Calculated properties

According to SOGGA11, Hg2PbS2Se in Cmc21, #36 has a formation enthalpy of -0.2 eV/atom.
According to SG4, Ga3BP2Sb2 in Cm (remark: doubtful: it includes the strain energy of another functional's geometry) has a formation enthalpy of 0.0 eV/atom.
At the r2SCAN level, CrW5Ta in Fmm2, #42 shows a formation enthalpy of 0.1 eV/atom.
According to r2SCAN, ordered Pt2CdIn0.5Ga0.5 in P4/mmm, #123 has a formation enthalpy of -0.5 eV/atom.
According to r2SCAN, GaAgSc in P-62m, #189 has a formation enthalpy of -0.4 eV/atom.
According to r2SCAN+rVV10, Ta2Al2O2BrCl7 in P1 has a formation enthalpy of -1.7 eV/atom.
According to mBEEF, NbSiSe in P4/nmm (remark: doubtful: it includes the strain energy of another functional's geometry) has a formation enthalpy of -0.6 eV/atom.
According to PBEsol, Ca4BiTe2Br in Cmme has a formation enthalpy of -1.5 eV/atom.
At the r2SCAN level, MoNbF6 in P4/mmm, #123 shows a formation enthalpy of -2.8 eV/atom.
According to SCAN, WMo2Se2Te4 in P3m1 (remark: doubtful: it includes the strain energy of another functional's geometry) has a formation enthalpy of -0.3 eV/atom.
At the LDA level, Na2SnI4 in Cmmm shows a formation enthalpy of -1.2 eV/atom.
At the r2SCAN level, Cr3Te4 in R-3 shows a formation enthalpy of -0.1 eV/atom.
At the HSE06 level, PbAg6Mg5 in Immm, #71 shows a formation enthalpy of -0.2 eV/atom.
According to PBEsol, Cs2PuO2F4 in C2/m has a formation enthalpy of -3.0 eV/atom.
According to LDA, Sn2GeZnS4 in Pm, #6 (remark: doubtful: it includes the strain energy of another functional's geometry) has a formation enthalpy of -0.6 eV/atom.
At the r2SCAN level, PdZr2Si2 in Immm, #71 shows a formation enthalpy of -1.0 eV/atom.
According to r2SCAN, Zr2CuAu3 in P4mm has a formation enthalpy of -0.5 eV/atom.
According to PBEsol, Ag3ZnCu2Sc6 in I4mm, #107 has a formation enthalpy of -0.3 eV/atom.
At the mBEEF level, PbZnAu2La in P4/nmm, #129 (remark: doubtful: it includes the strain energy of another functional's geometry) shows a formation enthalpy of -0.6 eV/atom.
At the PBEsol level, ordered Ti2Ga0.5Al0.5N in P-6m2, #187 shows a formation enthalpy of -1.3 eV/atom.
At the PBEsol level, InCsTe in Cmcm, #63 shows a formation enthalpy of -0.7 eV/atom.
At the PBEsol level, Ni5Si in P-62m, #189 shows a formation enthalpy of -0.3 eV/atom.
According to HSE06, SnHgCu2SeS2Te in Cm, #8 has a formation enthalpy of -0.3 eV/atom.
At the HSE06 level, ordered Mg0.2Cd0.4Hg0.4Se in C2/m, #12 (remark: doubtful: it includes the strain energy of another functional's geometry) shows a formation enthalpy of -0.5 eV/atom.
According to RPA@r2SCAN, NbLi3O4 in I4/mmm, #139 (remark: doubtful: it includes the strain energy of another functional's geometry) has a formation enthalpy of -2.5 eV/atom.
At the BEEF-vdW level, Al4Cu2Rh in Cmmm, #65 shows a formation enthalpy of -0.5 eV/atom.
According to rVV10, MoTa2S5Se in Cm, #8 has a formation enthalpy of -1.0 eV/atom.
At the vdW-DF-cx level, Hf4MoGa in P4/mcc (remark: doubtful: it includes the strain energy of another functional's geometry) shows a formation enthalpy of -0.2 eV/atom.
According to HSE06, Hg5CdS5Se in P3m1, #156 has a formation enthalpy of -0.3 eV/atom.
In experiments on PuS (Fm-3m), the formation enthalpy is -105 kcal/mol (298 K). According to PBEsol, PuS in Pm-3m, #221 has a formation enthalpy of -1.7 eV/atom.
At the SevenNet-l3i5 (machine-learned potential) level, ordered FeRu2In0.5Ga0.5 in P4/mmm, #123 shows a formation enthalpy of 0.0 eV/atom.
According to LDA, PdHf3 in Pm-3n, #223 has a formation enthalpy of -0.3 eV/atom.